Simulation summary

Sn at the coincidence interface of Cu(111) with Ru(0001), one solute atom per 0.72 nm², matched at 13:12 surface cells, rotated by 16.1°, Ru strained by -2.7% and -2.7% / r2SCAN meta-GGA (remark: not checked against measurements; an idealized interface, with no sites tried inside the Ru) / minimum segregation energy over all sites, relative to a substitutional site in bulk Cu (negative if bound): -0.41 eV
P at the fcc Cu Σ5 (310)[001] symmetric tilt GB, 0.81 nm² per solute atom / r2SCAN meta-GGA (remark: this method missed its lab check) / minimum segregation energy over all sites, relative to a substitutional site in bulk Cu (negative if bound): -0.76 eV
cobalt at the coincidence-lattice interface of copper (111) with the tantalum-terminated (0001) face of WC-type TaN, solute on the most open Cu site, one per 0.66 nm², 4:3 cell match, 30° rotation, TaN strain -0.6% and -0.6% / r2SCAN meta-GGA (remark: not checked against measurements; an idealized interface, with no sites tried inside the TaN) / E_seg relative to a substitutional site in bulk Cu (negative if bound): -0.30 eV
Ru at the Cu(111)/C-terminated 3C-SiC(-1-1-1) coincidence interface, solute on the most open Cu site, one per 0.72 nm², 13:9 cell match, 13.9° rotation, SiC strain -1.4% and -1.4% / r2SCAN meta-GGA (remark: not checked against measurements; an idealized interface, with no sites tried inside the SiC) / E_seg relative to a substitutional site in bulk Cu (negative if bound): 0.04 eV
Mg at the coincidence interface of Cu(111) with two sheets of graphene, substituting on the most open Cu site, one solute atom per 0.66 nm², matched at 12:13 surface cells, rotated by 16.1°, graphene strained by -1.5% and -1.5% / r²SCAN+rVV10 (remark: not checked against measurements; an idealized interface, with no sites tried inside the graphene) / E_seg relative to a substitutional site in bulk Cu (negative if bound): -0.54 eV
interfacial Cl in the Cu(111)/Ti-TiN(111) coincidence interface (Ti-terminated TiN), most compressed Cu site, solute density 1/0.66 nm⁻², coincidence cell 4:3, twist 30°, ε(TiN) = -2.4%, -2.4% / r2SCAN meta-GGA (remark: not checked against measurements; an idealized interface, with no sites tried inside the TiN) / E_seg relative to a substitutional site in bulk Cu (negative if bound): 0.01 eV
Ru at the Cu(111)/β-Si3N4(0001) coincidence interface, one solute atom per 0.50 nm², with Si3N4 strained -0.3% and -0.3% to fit a 9:1 surface-cell match at 0° rotation / DFT (PBEsol) (remark: not checked against measurements; an idealized interface, with no sites tried inside the Si3N4) / minimum segregation energy over all sites, relative to a substitutional site in bulk Cu (negative if bound): -0.41 eV
Zn at the coincidence interface of Cu(111) with Ta-terminated trigonal Ta2N(0001), one solute atom per 0.72 nm², matched at 13:9 surface cells, rotated by 13.9°, Ta2N strained by -1.2% and -1.2% / RPBE (remark: not checked against measurements; an idealized interface, with no sites tried inside the Ta2N) / minimum segregation energy over all sites, relative to a substitutional site in bulk Cu (negative if bound): -0.06 eV